Computed values

[r2SCAN+rVV10] Sr5In2Bi6 (Pbam, #55): formation energy = -0.86 eV/atom
[a hydrogen-like model (on r2SCAN+rVV10's band mass)] Hg2BeTe3 (Cmc21, #36), Ag(Hg) (remark: a hydrogen-like estimate): defect's acceptor level, above the valence-band top = 0.02 eV, defect's deepest level, from the nearer band edge = 0.02 eV
[PBEsol] CaRhSb (Pnma, #62), compare: mixture: volume in PBEsol = 21.11 Å³ per atom, formation energy in PBEsol = -0.827 eV per atom
[r2SCAN] CaMg15Nb32O96 (C2, #5): formation energy = -3.00 eV/atom
[r2SCAN] AgV2O6 (P-1, #2), (100) surface plane: surface energy = 0.57 J/m2
[r2SCAN+rVV10] Ca3MgSe4 (P4/mmm, #123), (110) surface plane: ionization potential = 5.06 eV
[DD-r2SCANH with spin-orbit coupling] Na7Al2Sb5 (P21/m): excess of the least direct gap over the band gap by DD-r2SCANH = 0.18 eV
[HSE06] BiInTe (Pnma, #62): magnetic moment = 0.00 μB/atom
[r2SCAN+U] Gd2TiO5 (Pnma): shear modulus = 67 GPa, Young's modulus = 173 GPa
[r2SCAN+rVV10] SrGeN2 (P21/c): density = 5.20 g/cm³, energy above competing phases = 40 meV/atom, cohesive energy = 4.67 eV/atom
[r2SCAN+rVV10] Ag16Sn7IrTe8S16 (Fmm2, #42): largest atomic moment = 0.26 μB, magnetisation = 0.00 T, lead of parallel spins over the best other order = -8 meV per magnetic atom
[r2SCAN] KGeSb (P63mc, #186): shear modulus = 19 GPa, Young's modulus = 47 GPa
[r2SCAN+rVV10] CoPS (P213): density = 5.18 g/cm³, energy above competing phases = 13 meV/atom, cohesive energy = 4.49 eV/atom [observed: CoPS (pyrite-type derivative, tetragonal): density 5.08 g/cm³ (298 K, X-ray density)]
[r2SCAN+rVV10] KAgSn3 (I4mm, #107): formation energy = -0.17 eV/atom
[r2SCAN+rVV10 with independent particles and G0W0's gap, at long wavelengths] alacranite (As8S9), gap: G0W0, wavelength: 589, thickness: 500: long-wave refractive index by independent particles = 2.54, long-wave birefringence by independent particles = 0.082 [observed: refractive index 2.39 (alacranite, at 589 nm, least principal value)]
[r2SCAN] CaIn (Pm-3m, #221), (211) surface plane: work function = 3.29 eV
[r2SCAN] Cu3Mn3O8 (C2/m, #12): density = 5.70 g/cm³, energy above competing phases = 11 meV/atom, cohesive energy = 4.67 eV/atom, states at Fermi level = 0.03 per eV per atom
[r2SCAN] Sr2Hf7O16 (R-3, #148): volume = 12.5 Å³/atom
[r2SCAN+rVV10] Ruddlesden-Popper barium orthostannate (I4/mmm, #139) (remark: no self-trapped carrier was found): electron self-trapping energy = 0.00 eV, self-trapping energy of an electron on a metal or metalloid = 0.00 eV
[r2SCAN] Ta6Nb5Rh (Immm, #71): surface energy of the lowest termination of the easiest face = 2.17 J/m², work function of the lowest termination of the easiest face = 4.62 eV
[r2SCAN] Zn2Si2Sb3P (C2): density = 4.83 g/cm³, energy above competing phases = 66 meV/atom, cohesive energy = 3.00 eV/atom
[r2SCAN] Rh2Zn2B (Cmcm, #63), (010) surface plane: surface energy = 1.29 J/m2
[r2SCAN] ZnBe3Te4 (P-43m, #215): energy of the cheapest swap of two unlike atoms = -0.09 eV
[PBEsol] La2InO2 (I4/mmm): formation energy = -2.44 eV/atom
[r2SCAN] Ca2ZnN2 (I4/mmm, #139): bulk modulus = 88 GPa
[the study of a defect (r2SCAN, against HSE06's band edges)] ordered In0.75Ga1.25O3 (Ia-3d, #230), As(i): defect's formation energy in mid-gap, under the growth that favours it = 0.68 eV, interstitial's formation energy in mid-gap, from its element = 0.68 eV
[r2SCAN+U] Mg3SnV16O36 (I4, #79): largest atomic moment = 0.71 μB, magnetisation = 0.00 T, lead of parallel spins over the best other order = -3 meV per magnetic atom
[r2SCAN+rVV10, for its lowest face] zinc-blende gallium(III) nitride: surface energy = 2.26 J/m², ionisation energy of the face = 5.97 eV
[r2SCAN+rVV10] La4ON2 (R-3m, #166): density = 6.72 g/cm³, energy above competing phases = 32 meV/atom, cohesive energy = 6.03 eV/atom, states at Fermi level = 0.37 per eV per atom
[r2SCAN] Cs2Sr3Cl8 (C2/m, #12): calculated least direct gap = 5.92 eV
[r2SCAN] CdGaPS (Pca21): density = 4.51 g/cm³, energy above competing phases = 29 meV/atom, cohesive energy = 3.20 eV/atom
[r2SCAN+D4] Li2TeI6 (R-3, #148): density = 4.68 g/cm³, energy above competing phases = -17 meV/atom